Simulation summary

[HSE06] ZnAlAsSe (R3m, rhombohedral): calculated band-gap energy = 2.48 eV